Calculated properties

HZO (P2_1, #4), Si substitutional on O, ordered alloy, lattice site 2a, coordination shell Zr ×2, Hf ×1, O ×1 at avg. 2.21 Å by r²SCAN → distance from the Si atom to its nearest neighbour, O (charge +6) 1.77 Å, displacement of the Si atom from the lattice site (charge +6) 2.35 Å, distance from the Si atom to its nearest neighbour, O (charge +2) 1.73 Å, displacement of the Si atom from the lattice site (charge +2) 1.12 Å, distance from the Si atom to its nearest neighbour, O (charge +1) 1.83 Å, displacement of the Si atom from the lattice site (charge +1) 1.04 Å
monoclinic zirconium oxide (P2_1/c, #14), Si substitutional on O, at the 4e position, surrounded by 3 zirconium and 1 oxygen atoms averaging 2.21 Å away by r²SCAN → distance from the Si atom to its nearest neighbour, O (charge +6) 1.62 Å, displacement of the Si atom from the lattice site (charge +6) 2.53 Å, distance from the Si atom to its nearest neighbour, O (charge +4) 1.67 Å, displacement of the Si atom from the lattice site (charge +4) 1.38 Å, distance from the Si atom to its nearest neighbour, O (charge +2) 1.72 Å, displacement of the Si atom from the lattice site (charge +2) 1.37 Å
alpha-beryllia, Si in an interstitial position by r²SCAN → distance from the Si atom to its nearest neighbour, O (charge +4) 1.74 Å, distance from the Si atom to its nearest neighbour, O (charge +2) 1.69 Å, distance from the Si atom to its nearest neighbour, O (charge 0) 1.61 Å, distance from the Si atom to its nearest neighbour, O (charge -1) 1.66 Å, distance from the Si atom to its nearest neighbour, O (charge -2) 1.68 Å, distance from the Si atom to its nearest neighbour, Be (charge -4) 1.96 Å
tetragonal hafnium dioxide, Si substitutional on O by r²SCAN (remark: this charge state isn't settled) → distance from the Si atom to its nearest neighbour, O (charge +6) 1.72 Å, displacement of the Si atom from the lattice site (charge +6) 2.54 Å, distance from the Si atom to its nearest neighbour, Hf (charge -2) 2.43 Å, displacement of the Si atom from the lattice site (charge -2) 0.58 Å